{"formula": "amorphous InGaZnO4", "case": "12 O atoms (those within 4 Å of the defect) at an O vacancy holding one H (charge +1; as H on metal; the missing O was bonded to 2 In and 2 Zn; nearest metals In at 2.0 Å, Zn at 2.2 Å, Zn at 2.2 Å, In at 2.6 Å and Zn at 3.2 Å)", "xc": "r2SCAN", "remark": "not checked against measurements; a learned potential made the glass; without the cell's charged background, about 0.2 eV higher per unit of positive charge", "mean initial-state O 1s core-level shift (CLS) in binding energy vs. the same atoms without the defect [eV]": 0.19}
{"formula": "α-cristobalite SiO2(101) with 4.9 single silanols per nm²", "case": "Zr atom (in C7H13N2Zr; bonded to 2 N and 5 C, and to O of the surface) of the adsorbed product of the step O-Zr(C5H5)(NMe2)2* + NH3 → O-Zr(C5H5)(NH2)(NMe2)* + HNMe2 (earlier: ZrCp(NMe2)3 binds at O-H and loses NMe2 as HNMe2), coverage 0.61 per nm²", "xc": "HSE06 ΔSCF on r2SCAN+rVV10 geometries", "remark": "its lab check passed, but had no case like this; its calibration, in a metal, may not carry over; the product may have lower forms; less sure for a transition metal in a compound", "Zr 3d5/2 XPS binding energy referred to the vacuum level of the surface before adsorption and calibrated to a single measured peak [eV]": 186.44}